Computed values

We ran DD-r2SCAN on W on Ga's site in InGaZnO4 (P2/m) (with its cations ordered, net spin 0 μB at charge +3 and 1 μB at charge +2) (remark: such values missed their lab check) and found that its emission width at 0 K (hole capture at charge +2) is 0.51 eV.
We ran rev-vdW-DF2 on r2SCAN+rVV10 geometries on one triplet O2 molecule in glassy Al₂SiO₅ (one simulation cell's bottleneck, Al3Si4O7 ring, centered 1.56 Å from the closest atom of the pristine glass, closest contact O···O = 2.28 Å) (remark: not checked against measurements; a learned potential made the glass; bonds of the glass change; the search can miss sites where the gas takes an electron or reacts; counted from a lower form of the glass) and found that its barrier to diffusion (highest point of the easiest path through the glass, relative to the lowest site) is 2.33 eV.
When a free-standing (-111) film of 6 cation layers cut from monoclinic (P21/c) ZrO2 (bare, doped with 1 Si for Zr per 44 Å² cell, dopants in the outermost cation layer) is calculated with r2SCAN on r2SCAN+rVV10 geometries (remark: the same calculation in r2SCAN+rVV10 missed its lab check), the segregation energy from the film's middle (negative if favorable) is -1.111 eV per Si.
We ran DFT (r2SCAN) on an iridium substitutional on silicon in quartz (silica) (P3₂21) (spin-polarized, total moment 2 μB at charge state -3 and 1 μB at charge state -4) (remark: the spin is unsure; an unsure charge correction; this method missed its lab check) and found that its transition level above valence band (-3/-4) is 6.55 eV and its transition level below conduction band (-3/-4) is 0.05 eV.
When gaseous TiH2 (name: titanium dihydride) is calculated with r2SCAN-D4//ωB97X-D3(BJ) (remark: not checked against measurements), the vertical ionization energy is 7.73 eV, the adiabatic ionization energy (the cation is rearranged) is 6.90 eV and the vertical electron affinity is 0.49 eV.
We ran r2SCAN+rVV10 on the reaction Si-C + H2 → Si-H + H-C of one molecule with one Si-C bond in amorphous SiOCN with 11% H (modelled as Si40O40N18C10H14) (at one 1.98 Å bond picked for a low transition state, with the attacked Si bonded to 2 O, 1 N and 1 C, and the leaving C to 2 H and 2 Si at angles of 97°, 109° and 140° to the bond) (remark: the glass is a bond-switching model; other bonds change too) and found that its zero-point correction to the transition-state energy (relative to the free gas and the empty glass) is 0.12 eV.
We ran hybrid DFT (HSE06) on interstitial O atom in a symmetric Pt(111)/amorphous ZrO₂/Pt(111) structure (in the electrode, 3.7 Å from interface 1, 9.9×10¹³ cm⁻²) (remark: one site in one model; run without spin) and found that its Bader charge of the O atom is -0.82 e.
We ran r2SCAN+rVV10//rev-vdW-DF2 on the net deposition reaction MoF₅ (g) + 5⁄4 N₂H₄ (g) -> Mo (s) + 5⁄4 N₂ (g) + 5 HF (g) (remark: this method missed its lab check, putting depositions too far uphill) and found that its electronic reaction energy is 0.78 eV, its reaction free energy with each gas at 1 bar (200 °C) is -1.94 eV, its reaction free energy with each gas at 1 bar (300 °C) is -2.45 eV and its reaction free energy with each gas at 1 bar (400 °C) is -2.96 eV.
When an In atom (neighbours O at 2.03, 2.06, 2.09 and 2.14 Å; nearest metal Zn at 3.19 Å; 5.13 Å from the defect) at an O vacancy (charge +1; the missing O was bonded to 4 Zn; nearest metals Zn at 1.9 Å, Zn at 2.0 Å, Zn at 2.3 Å, Zn at 2.5 Å and Zn at 2.6 Å) in amorphous In-Ga-Zn-O (In:Ga:Zn = 1:3:6) is calculated with DFT (r2SCAN) (remark: a learned potential made the glass; it may ionize in a larger cell; this form is never the stable one in HSE06), the net s spin on the atom (in its PAW sphere) is 0.006 electrons, the net p spin on the atom (in its PAW sphere) is 0.001 electrons and the net d spin on the atom (in its PAW sphere) is 0.000 electrons.
When diffusion of the interstitial Cu along the Σ5 (310)[001] symmetric tilt grain boundary in rock-salt TiN is calculated with RPBE (remark: not checked against measurements), the segregation energy from the same defect in bulk TiN (negative if bound) is -5.47 eV.
When interstitial iron in 4H-silicon carbide (4H polytype, charge 0, spin 1, about C3v symmetry, nucleus: Fe with 4 C at 1.83 to 2.05 Å and 6 Si at 2.21 to 2.33 Å, part of the defect and with the most spin) is calculated with r2SCAN on HSE06 geometries (remark: transition-metal guests' couplings missed their lab check; the orbital term is left out, and may be large), the isotropic ⁵⁷Fe hyperfine coupling a is -8.63 MHz and the axial ⁵⁷Fe hyperfine coupling b (A∥ = a + 2b) is 2.52 MHz.
We ran hybrid DFT (HSE06) on the (-103) twin boundary in monoclinic HfO2 (remark: not checked against measurements; a lower structure may exist; may depend on the cell's size) and found that its grain boundary energy is 1.495 J/m².